Calculated properties

Within HSE06 hybrid DFT, LaPt2Au2 intermetallic (Immm, no. 71) (remark: doubtful: the cell and its end members may not have kept one structure) is found to have a mixing enthalpy with respect to I4/mmm LaAu4 and I4/mmm LaPt4 of -56.07 meV per atom. Within SevenNet-l3i5 (machine-learned potential), a neutral W-on-Cu antisite (site 1 of 2) in WPd5Cu4 (P4/mmm) (40-atom cell, from the pure elements) is found to have an E_f of 0.73 eV. The (001) surface of Hf5CN4 (I4/mmm) (11.3 Å film) was studied in r2SCAN meta-GGA, where its mean distance to the closest neighbouring atom equals 2.214 angstrom, its extent of the slab's atomic coordinates along the surface normal equals 9.208 angstrom and its minimum distance between any two atoms equals 2.136 angstrom. Within HSE06+D3(BJ), a Pb-for-Sb substitution (next to 4 Se and 2 Te) in Bi4Sb2Se4Te5 (P1, no. 1) (1 in 4) is found to have a calculated largest energy gap near the Fermi level of 0.385 eV and a calculated energy gap between occupied and unoccupied states of 0.000 eV. Within mBEEF, the (100) surface of ZrIrAs (Imm2) (4.1 Å film) (remark: doubtful: it includes the strain energy of another functional's geometry) is found to have a surface formation energy of 1.74 J m-2. The (11-20) surface of MgPb4S2Se3 (R3m) (8.3 Å film) was studied in TASK (remark: doubtful: the cells may differ in a second way, such as a distortion that only some of them made, so their differences needn't come from the stated change), where its calculated direct band gap equals 2.730 eV. An Ag-for-As substitution in famatinite-type AsCu3Se4 (1 in 4) was studied in r2SCAN meta-GGA, where its substitution energy equals 0.51 eV. PbMn2I6 (lead manganese iodide) (C2/m, no. 12) was studied in HSE06+D3, where its a-axis length equals 18.67 angstrom, its b equals 4.270 angstrom, its c equals 8.894 angstrom, its density equals 5.188 g cm⁻³, its mean distance to the closest neighbouring atom equals 2.951 angstrom and its angle β between the conventional lattice vectors a and c equals 103.1 degrees. Within r2SCAN meta-GGA, the (100) surface of Ta3Mo (Pmma) (6.9 Å film) is found to have a vacuum work function of 4.81 eV. A neutral P-site vacancy (site 1 of 3) in ordered GaP0.375As0.625 (Cm, no. 8) (32-atom cell) was studied in r2SCAN+D3(BJ) (remark: doubtful), where its M_tot per cell equals 0.333 Bohr magnetons and its highest spin magnetic moment among all atomic sites equals 0.053 Bohr magnetons. A neutral La-site vacancy (12-fold site) in La2Pd5Si2 (lanthanum palladium silicide) (P4/mmm, no. 123) (36-atom cell) was studied in r2SCAN meta-GGA, where its average outward movement of the atoms coordinating the defect site equals -0.093 angstrom and its maximum change in position of a host atom equals 0.122 angstrom. Within DFT-LDA, Cr2AlC (chromium aluminum carbide) (R3m, no. 160) is found to have a calculated E_gap of 0.00 eV. Experimentally, Cr2AlC (MAX phase) has a band gap of 0 eV (metallic, no gap). Within HSE06 hybrid DFT, BeZn3Te4 (beryllium zinc telluride) (P-4m2, no. 115) is found to have a calculated largest energy gap near the Fermi level of 2.632 eV and a calculated energy gap between occupied and unoccupied states of 2.632 eV. Within DFT (PBEsol), a neutral S vacancy in Hg4SSe2Te (I-42m) (32-atom cell) is found to have a calculated energy gap between occupied and unoccupied states of 0.060 eV. A Pt-for-Ni substitution (site 1 of 3) in Ni5AuAgIn5 intermetallic (Cm, no. 8) (1 in 15) was studied in DFT (PBEsol), where its substitution energy equals -0.53 eV. InSn3 (P63/mmc) was studied in DFT (PBEsol), where its calculated E_gap equals 0.00 eV. A W-for-Si substitution in fluorite-type cobalt disilicide (1 in 16) was studied in r2SCAN+SOC, where its substitution energy equals 1.00 eV. Within DFT (PBEsol), Ag4Al3 (R3m) is found to have an E_f of -0.06 eV per atom. the ordered YSc1.5Ga0.5N3 (100) surface (C2/m, no. 12) (13.7 Å film) was studied in DFT (PBEsol), where its calculated E_gap equals 0.27 eV. Within DFT (PBEsol), the (001) facet of Mg3MoN3 (magnesium molybdenum nitride) (Cmcm, no. 63) (11.1 Å film) is found to have a surface formation energy of 1.01 J m-2. Ta substituting for Al in NiAs-type AlAs (P63/mmc) (1 in 18) was studied in r2SCAN+SOC, where its electronic density of states near the Fermi level (within about 0.4 eV) equals 0.198 states/eV per atom. Within rev-vdW-DF2, the (0001) facet of Ru (ruthenium) (R-3m, no. 166) (4.3 Å film) is found to have a vacuum work function of 5.27 eV. When Ru (P63/mmc) is measured, the work function is 5.52 eV (single crystal, (0001) face, photoemission). Within r2SCAN meta-GGA, the (100) surface of LaCoAl (P21/c) (9.4 Å film) is found to have a calculated E_gap of 0.00 eV. Within r2SCAN meta-GGA, LiAlS2 (R3m) is found to have a shear modulus (VRH average) of 20.53 GPa, a polycrystalline Young's modulus (Hill) of 55.72 GPa, a C11 of 142.1 GPa, a C12 of 49.54 GPa, a C13 of 18.14 GPa and a C33 of 132.1 GPa. Within r2SCAN-L, an Ag-for-Ni substitution in CoNi2CuAl4 intermetallic (R-3m, no. 166) (1 in 8) is found to have an electronic density of states near the Fermi level (within about 0.4 eV) of 0.390 states/eV per atom. Ni substituting for Cu (site 2 of 2) in Cu2SnS3 (Cc) (1 in 12) was studied in r2SCAN meta-GGA (remark: doubtful: the moment doesn't fit the electron count, so bands are partly filled on this k-mesh), where its M_tot per cell equals 1.111 Bohr magnetons and its highest spin magnetic moment among all atomic sites equals 0.855 Bohr magnetons. NaLi3NpO5 (sodium lithium neptunium oxide) (Cm, no. 8) was studied in DFT (PBEsol), where its net magnetization equals 0.10 Bohr magnetons per atom. The (100) facet of SrNi2P2 (strontium nickel phosphide) (I4/mmm, no. 139) (3.9 Å film) was studied in HISS, where its calculated E_gap equals 0.66 eV. In experiments on bulk SrNi2P2 (phase not stated), the band gap is 0 eV (a metal, no gap). A sheet of As2O3 (C2) (3 layers) was studied in r2SCAN+rVV10, where its electron affinity χ equals 2.15 eV. Within BLYP, a Sn-for-Ga substitution (4-fold site) in Ga4VO8 (gallium vanadium oxide) (C2/m, no. 12) (1 in 8) is found to have a M_tot per cell of 2.945 Bohr magnetons and a highest spin magnetic moment among all atomic sites of 1.395 Bohr magnetons. Within DFT (PBEsol), a Mn-for-Pd substitution in L12 Pd3Sn (Pm-3m, no. 221) (1 in 24) (remark: doubtful: the moment doesn't fit the electron count, so bands are partly filled on this k-mesh) is found to have a M_tot per cell of 4.111 Bohr magnetons and a highest spin magnetic moment among all atomic sites of 3.864 Bohr magnetons. MnCoS2 (P-4m2) was studied in HSE06+D3(BJ) (remark: doubtful: it includes the strain energy of another functional's geometry), where its E_f equals -0.05 eV per atom.